First-principles data

Task: estimate the r2SCAN+SOC result for Mg substituting for Zn in TiAuZnGa (space group No. 47) (on 1 of 8 sublattice sites).
Answer: average DOS within approximately ±0.4 eV of the Fermi level 0.559 states/eV per atom

Task: estimate the r2SCAN+D3(BJ) result for neutral interstitial H in potassium astatide (KAt) (space group No. 225) (32 atoms per supercell).
Answer: net μ_spin per cell 1 Bohr magnetons and largest local spin magnetic moment μ_spin 0.721 Bohr magnetons

Task: estimate the optB88-vdW result for the (100) facet of Nb₂Te₃ (space group No. 12) (slab thickness = 12.4 Å).
Answer: average DOS within approximately ±0.2 eV of the Fermi level 0.497 states/eV per atom

Task: estimate the vdW-DF3-opt1 result for Pd₄SeS₇ (space group No. 156) (remark: doubtful: it includes the strain energy of another functional's geometry).
Answer: ΔEf -0.35 eV atom⁻¹

Task: estimate the HSE result for the (101) facet of NbSiSb (space group No. 129) (slab thickness = 13.3 Å).
Answer: average DOS within approximately ±0.2 eV of the Fermi level 0.441 states/eV per atom

Task: estimate the SG4 result for Sc₄Sb₃Te (space group No. 65).
Answer: average DOS within approximately ±0.4 eV of the Fermi level 0.370 states/eV per atom

Q: What does GGA-PBEsol give for the (101̄0) facet of Zr₃Ti₃GeSi₂ (space group No. 189) (slab thickness = 18.2 Å)?
A: The average DOS within approximately ±0.2 eV of the Fermi level is 0.854 states/eV per atom.

Q: What does r²SCAN give for Ge substituting for Si in ZrCo₃Si₂ (space group No. 191) (on 1 of 12 sublattice sites)?
A: The average DOS within approximately ±0.4 eV of the Fermi level is 0.567 states/eV per atom.

Q: What does r²SCAN give for the (001) facet of ε-Cu₃Sn (space group No. 59) (slab thickness = 9.6 Å)?
A: The average DOS within approximately ±0.2 eV of the Fermi level is 0.360 states/eV per atom.

Q: What does MACE-MPA-0 (machine-learned potential) give for In substituting for Sc in ScCoBN (space group No. 129) (on 1 of 8 sublattice sites)?
A: The substitutional energy is 4.73 eV.

Task: estimate the LDA result for a sheet of GeBi₂Se₄ (space group No. 166) (1 layer thick).
Answer: ΔEf -0.29 eV atom⁻¹

Task: estimate the GGA-PBEsol result for Fe₂Co₈Ni₅Pd (space group No. 8).
Answer: atomic volume 10.8 Å³/atom

Task: estimate the MACE-MPA-0+D3(BJ) (machine-learned potential) result for the (112̄0) facet of KZn₄P₃ (space group No. 166) (slab thickness = 6.0 Å).
Answer: surface energy 0.77 J/m2

Task: estimate the r²SCAN result for Pb substituting for In (site 2 of 6) in In₃GaP₄ (space group No. 160) (on 1 of 18 sublattice sites).
Answer: a-axis length 4.106 Å, unit-cell edge length c 80.96 Å, average distance from the dopant site to its 4 nearest neighbors 2.688 Å and relative variation of the volume per atom 1.034 %

Q: What does MS1 give for a (001) film of TiMoAl₄ (t_film ≈ 12 Å, surface ∥ parent {001}_tet, Cu replacing the outermost Ti)?
A: The calculated VBM–CBM gap is 0.00 eV.

Q: What does LDA give for Rh substituting for Pt in orthorhombic platinum monosilicide (space group No. 62) (25% Rh-doped)?
A: The average DOS within approximately ±0.4 eV of the Fermi level is 0.238 states/eV per atom.

Task: estimate the mBEEF result for Sb substituting for Sn in Zr₄NiSn (space group No. 124) (on 1 of 4 sublattice sites) (remark: doubtful: it includes the strain energy of another functional's geometry).
Answer: substitutional energy -0.55 eV

Task: estimate the r2SCAN+D3(BJ) result for Ni₂AsSe₂ (space group No. 194).
Answer: average DOS within approximately ±0.2 eV of the Fermi level 0.450 states/eV per atom

Task: estimate the r²SCAN result for Y₈ON₅ (space group No. 65).
Answer: average DOS within approximately ±0.4 eV of the Fermi level 0.401 states/eV per atom and mixing energy relative to Y₄N₃ and Y₄O₃ in the I4/mmm structure -7.070 meV atom⁻¹

Task: estimate the GGA-PBEsol result for Zr₆CN₃ (space group No. 5).
Answer: calculated VBM–CBM gap 0.00 eV

Task: estimate the r²SCAN result for Cr substituting for Mo (site 1 of 2) in TaW3Mo2N6 (space group P3m1) (25% Cr).
Answer: average DOS within approximately ±0.4 eV of the Fermi level 0.585 states/eV per atom, spin polarisation in the vicinity of the Fermi level 2.72 %, net μ_spin per cell 2.333 Bohr magnetons and largest local spin magnetic moment μ_spin 2.222 Bohr magnetons

Task: estimate the GGA-PBEsol result for TaRu₂In (space group No. 123).
Answer: calculated energy gap between occupied and unoccupied states 0.000 eV

Q: What does PET-OMat-S+D3(BJ) (machine-learned potential) give for RbScGeCl₆ (space group No. 149)?
A: The atomic volume is 30.5 Å³/atom.

Q: What does vdW-DF3-opt2 give for a sheet of InSb3STe5 (space group Cm) (1 layer) (remark: doubtful)?
A: The ionisation energy is 5.28 eV.